{"formula": "Zr6RhAl2", "sg": "P-62m", "case": "neutral H interstitial, 27-atom cell", "xc": "vdW-DF", "DOS near EF (about ±0.4 eV) [states/eV per atom]": 0.976}
{"formula": "orthorhombic V2Hf2C3N", "sg": "#47", "case": "neutral H interstitial (H_i), cell size N_atoms = 32", "xc": "DFT-r2SCAN", "DOS near EF (about ±0.4 eV) [states/eV per atom]": 0.468}
{"formula": "triclinic In2Sr8P", "sg": "#2", "xc": "DFT-r2SCAN", "DOS near EF (about ±0.4 eV) [states/eV per atom]": 0.780}
{"formula": "tetragonal AuRhFe2", "sg": "#123", "case": "Ga at the Au position (Ga_Au), sublattice concentration 1/8", "xc": "HSE12", "remark": "doubtful: the cells may be in different spin or electronic states, so their differences needn't come from the stated change", "DOS near EF (about ±0.4 eV) [states/eV per atom]": 0.273, "spin polarization P close to the Fermi level [%]": -42.78, "net spin magnetisation per cell [μ_B]": 60.08, "largest on-site spin moment [μ_B]": 3.581}
{"formula": "tetragonal iron disilicide", "sg": "#123", "case": "Pt at the Si position (Pt_Si), 25% Pt-doped", "xc": "BEEF-vdW", "DOS near EF (about ±0.4 eV) [states/eV per atom]": 0.889}
{"formula": "monoclinic AgNi2Mg6", "sg": "#12", "xc": "DFT-r2SCAN", "DOS near EF (about ±0.4 eV) [states/eV per atom]": 0.429}
{"formula": "cubic Zr3HfN", "sg": "#221", "xc": "DFT-r2SCAN", "DOS near EF (about ±0.4 eV) [states/eV per atom]": 0.800, "VRH shear modulus G [GPa]": 78.00, "Young's modulus E in the Hill approximation [GPa]": 197.9, "stiffness matrix element C11 [GPa]": 221.7, "stiffness matrix element C12 [GPa]": 103.2, "stiffness matrix element C44 [GPa]": 93.78}
{"formula": "hexagonal Al3Rh2Hf3", "sg": "#189", "xc": "DFT-HSE06", "DOS near EF (about ±0.4 eV) [states/eV per atom]": 0.371}
{"formula": "monoclinic Ga3Cu2Zr2", "sg": "#11", "case": "neutral vacancy on the Ga sublattice (V_Ga) (3-fold site), cell size N_atoms = 28", "xc": "DFT-HSE06", "DOS near EF (about ±0.4 eV) [states/eV per atom]": 0.360}
{"formula": "monoclinic ZrY2CaP4", "sg": "#10", "case": "Nb at the Zr position (Nb_Zr), sublattice concentration 1/4", "xc": "DFT-PBEsol", "DOS near EF (about ±0.4 eV) [states/eV per atom]": 0.196}
{"formula": "trigonal PtZrSe2Te2", "sg": "#156", "case": "P at the Se position (P_Se) (next to 3 Zr), sublattice concentration 1/8", "xc": "rVV10", "DOS near EF (about ±0.4 eV) [states/eV per atom]": 0.239}
{"formula": "HfZr3C2", "sg": "P-3m1", "case": "Si substituting for C (next to 6 Zr), 1 in 12", "xc": "SG4", "remark": "doubtful: the average over energy may be far from the value at the Fermi level itself, and can even change the other way", "DOS near EF (about ±0.4 eV) [states/eV per atom]": 0.809}
{"formula": "Ti2C", "sg": "I41/amd", "case": "Si substituting for C, 1 in 8", "xc": "DFT-PBEsol", "DOS near EF (about ±0.4 eV) [states/eV per atom]": 0.607}
{"formula": "tetragonal SnGa4Zn3Ca2", "sg": "#115", "case": "neutral C interstitial (C_i), cell size N_atoms = 30", "xc": "DFT-HSE06", "DOS near EF (about ±0.4 eV) [states/eV per atom]": 0.230}
{"formula": "rhombohedral GaRu4Nb3", "sg": "#166", "case": "neutral vacancy on the Nb sublattice (V_Nb) (14-fold site), cell size N_atoms = 32", "xc": "optPBE-vdW", "DOS near EF (about ±0.4 eV) [states/eV per atom]": 0.620}
{"formula": "rhombohedral ZnAgMgSr", "sg": "#160", "xc": "WC", "DOS near EF (about ±0.4 eV) [states/eV per atom]": 0.527}
{"formula": "orthorhombic Al6Mn", "case": "Au at the Mn position (Au_Mn), sublattice concentration 1/4", "xc": "BEEF-vdW", "DOS near EF (about ±0.4 eV) [states/eV per atom]": 0.343}
{"formula": "edgarite (FeNb3S6)", "case": "In at the Fe position (In_Fe), sublattice concentration 1/4", "xc": "DFT-r2SCAN", "remark": "doubtful: the run may have ended in a false, metastable or unconverged electronic or spin state", "DOS near EF (about ±0.4 eV) [states/eV per atom]": 0.316, "spin polarization P close to the Fermi level [%]": 24.03, "net spin magnetisation per cell [μ_B]": 2.752, "largest on-site spin moment [μ_B]": 1.324}
{"formula": "WCr4Ga", "sg": "F-43m", "case": "Sb substituting for Cr, 1 in 16", "xc": "DFT-PBEsol", "DOS near EF (about ±0.4 eV) [states/eV per atom]": 0.700}
{"formula": "Hf5SnSb2", "sg": "C2/c", "case": "In substituting for Sn, 1 in 4", "xc": "DFT (LDA)", "DOS near EF (about ±0.4 eV) [states/eV per atom]": 0.711}
{"formula": "orthorhombic Al3Ti4", "sg": "#65", "case": "Si at the Al position (Si_Al), sublattice concentration 1/12", "xc": "r2SCAN+rVV10", "DOS near EF (about ±0.4 eV) [states/eV per atom]": 0.598}
{"formula": "trigonal SnIr", "sg": "#164", "xc": "DFT (LDA)", "DOS near EF (about ±0.4 eV) [states/eV per atom]": 0.438}
{"formula": "tetragonal Cu2AuLa2", "sg": "#127", "case": "Co at the Cu position (Co_Cu), sublattice concentration 1/12", "xc": "DFT-HSE06", "DOS near EF (about ±0.4 eV) [states/eV per atom]": 0.601}
{"formula": "orthorhombic Ga3In3S8", "sg": "#44", "case": "neutral vacancy on the S sublattice (V_S) (site 2 of 4), cell size N_atoms = 28", "xc": "MGGAC", "DOS near EF (about ±0.4 eV) [states/eV per atom]": 0.179}
{"formula": "Nb2O2F3", "sg": "C2/c", "case": "N substituting for O, 1 in 8", "xc": "DFT-PBEsol", "DOS near EF (about ±0.4 eV) [states/eV per atom]": 0.341}
{"formula": "orthorhombic AlCu3", "sg": "#59", "xc": "DFT-HSE06", "DOS near EF (about ±0.4 eV) [states/eV per atom]": 0.255}
{"formula": "cubic GaInPt", "sg": "#216", "xc": "N12", "remark": "doubtful", "DOS near EF (about ±0.4 eV) [states/eV per atom]": 0.361}
{"formula": "triclinic Sn3In4Au4Sb", "sg": "#1", "case": "neutral Sb antisite on the In site (Sb_In) (next to 4 Au, 3 In and 3 Sn), cell size N_atoms = 36", "xc": "DFT-PBEsol", "DOS near EF (about ±0.4 eV) [states/eV per atom]": 0.393}
{"formula": "monoclinic SnZrS2Te2", "sg": "#12", "xc": "BEEF-vdW", "DOS near EF (about ±0.4 eV) [states/eV per atom]": 0.272}
{"formula": "cubic CuRh2Si", "sg": "#225", "xc": "optB86b-vdW", "DOS near EF (about ±0.4 eV) [states/eV per atom]": 0.451}
{"formula": "hexagonal InZr6Hf", "sg": "#187", "xc": "rSCAN", "DOS near EF (about ±0.4 eV) [states/eV per atom]": 0.908}
{"formula": "hexagonal Bi3Ga3Zr10", "sg": "#189", "case": "neutral vacancy on the Ga sublattice (V_Ga), cell size N_atoms = 32", "xc": "DFT-HSE06", "DOS near EF (about ±0.4 eV) [states/eV per atom]": 0.547}